Simulation summary

Compound; Symmetry; Case; Theory; Remark; Result
α-cristobalite SiO2(101) with single silanols (one OH per surface Si) at 4.9 per nm²; -; "reaction O-WCl4* + H2O2 → O-WCl3(OOH)* + HCl (co-reactant's ligand exchange; following O-H* + WCl5 → O-WCl4* + HCl; the grafted W is bonded to one O and one OH of the surface), 1.63 nm² cell"; r2SCAN+rVV10; "this method missed its lab check on barriers; a lower path may exist; the saddle may be that of another motion"; "activation energy from the adsorbed state 1.12 eV; apparent barrier referenced to separated reactants -0.15 eV; reverse reaction barrier measured from an intermediate 0.24 eV; overall reaction barrier, maximum energy rise from any state to a subsequent state, including product desorption 1.21 eV"
3C-SiC; -; carbon vacancy (V_C), net spin 0 μB at charge +2 and 1 μB at charge +1; DD-r2SCAN; such values missed their lab check; "Franck–Condon shift d_FC in charge state +2, from the geometry of charge state +1 0.63 eV; S (q = +2, from the q = +1 geometry) 14; effective phonon energy at charge +2, +2/+1 configuration coordinate 42 meV; Franck–Condon shift d_FC in charge state +1, from the geometry of charge state +2 0.54 eV; S (q = +1, from the q = +2 geometry) 12; effective phonon energy at charge +1, +2/+1 configuration coordinate 40 meV"
NbC; Fm-3m; Li in solid solution, rich limits set by the pure elements or spontaneous vacancies, ignoring other compounds; optB86b-vdW on r2SCAN geometries; "the same calculation in r2SCAN missed its lab check; may not be converged with the cell's size; this route is in doubt"; "equilibrium E_a for Nb-vacancy-assisted diffusion from the ground-state site, Nb-rich 8.19 eV; activation energy for Nb-vacancy-mediated diffusion at equilibrium under C-rich conditions, referenced to the most stable site 8.07 eV"
dissociation of adsorbed Al(CH2CHCH2)(N(CH3)2) into adsorbed Al(CH2CHCH2) and adsorbed N(CH3)2 on Al-terminated NiAl(100); -; -; harmonic transition-state theory on optB88-vdW//rev-vdW-DF2; the same calculation in rev-vdW-DF2 missed its lab check on barriers; "log10 k_f(200 °C) in s⁻¹ 5.4; log10 k_f(300 °C) in s⁻¹ 6.7; log10 k_f(400 °C) in s⁻¹ 7.6; log10 of the site-normalized backward rate constant in s⁻¹ at unit coverages, 300 °C 6.8"
a-Zn2SiO4; -; reaction Zn-O + HF → Zn-F + H-O of one molecule with one Zn-O bond, at one 2.09 Å bond picked as typical, with the attacked Zn bonded to 4 O, and the leaving O to 1 Si and 3 Zn at angles of 89°, 104° and 121° to the bond; PBE0-D3(BJ) on r2SCAN+rVV10 geometries; "a learned potential made the glass; the molecule falls apart with no barrier"; theoretical zone-center band gap of the reacted supercell 4.88 eV
gas-to-solid reaction Ti(N(CH3)2)4(g) + 2 SiHCl3(g) → TiSi2(s) + 4 HCN(g) + 4 CH4(g) + 6 HCl(g); -; -; RPBE//rev-vdW-DF2; this method missed its lab check, putting depositions too far uphill; "electronic energy of reaction 7.79 eV; Gibbs reaction energy at 200 °C, all gases at 1 bar each -0.55 eV; Gibbs reaction energy at 300 °C, all gases at 1 bar each -2.08 eV; Gibbs reaction energy at 400 °C, all gases at 1 bar each -3.59 eV"
gas-phase dissociative ionization e⁻ + Y(iPr-fmd)3 → Y(iPr-fmd)2⁺ + iPr-fmd + 2 e⁻; -; iPr-fmd: N,N'-diisopropylformamidinato; r2SCAN-D4//ωB97X-D3(BJ); not checked against measurements; thermodynamic threshold (T = 0 K) 9.02 eV
A-type La2O3; -; substitutional yttrium on the lanthanum site next to an oxygen vacancy (Y_La–V_O), charge +1, spin 1/2, on the O site with 6 La at a mean 2.73 Å, about Cs symmetry, nucleus: Y with 6 O at 2.19 to 2.61 Å, part of the defect, 3.97 Å from the atom with the most spin; hybrid DFT (HSE06); the isotropic part lacks core polarization; "⁸⁹Y isotropic hyperfine coupling constant -17.0 MHz; axial component b of the ⁸⁹Y hyperfine tensor (where A∥ = a + 2b) -2.53 MHz"
bare molybdenum (110) substrate; -; "band of the rock of CH3 bonded to Al (the lower in wavenumber of 2 such; one mode per cell) at the reacting site after the step AlMe3 → AlMe2* + Me*, 1.1 nm² cell"; r2SCAN+rVV10; "such values missed their lab check in r2SCAN+rVV10; the product may have lower forms"; "ω_harm 603 cm^-1; harmonic band position after H → D exchange 459 cm^-1"
bare (110) surface of RuAl; -; ordered monolayer of the thiol C12H26S (R-SH → RS* + ½ H2, R = dodecyl), 3.99 molecules per nm², 1 per cell; BEEF-vdW on rev-vdW-DF2 geometries; "this kind of calculation missed its lab check; r2SCAN+rVV10's magnetism here may be an artefact; such changes were mostly too negative"; WF shift vs. uncoated substrate -1.12 eV
cubic In2O3; -; substitutional carbon on the oxygen site next to substitutional titanium on the indium site (C_O–Ti_In), charge +2, spin 1/2, on the In site with 6 O at a mean 2.19 Å, about C1 symmetry, nucleus: In with 5 O at 2.12 to 2.16 Å, 3.46 Å from the atom with the most spin; DD-PBE0 on HSE06 geometries; the isotropic part lacks core polarization; "indium-115 isotropic HFC constant 40.7 MHz; anisotropic ¹¹⁵In hyperfine interaction constant b (A∥ = a + 2b) 3.09 MHz"
bare ruthenium (0001) substrate; -; band of the antisymmetric N-H stretch of NH2 bonded to two Ru (one mode per cell) at the reacting site before the step NH2* → NH* + H* (earlier: NH2 is adsorbed alone), 1.0 nm² cell; r2SCAN+rVV10; such values missed their lab check in r2SCAN+rVV10; "ω_harm 3492 cm^-1; anharmonicity-corrected wavenumber (Morse model) 3324 cm^-1; harmonic band position after H → D exchange 2574 cm^-1"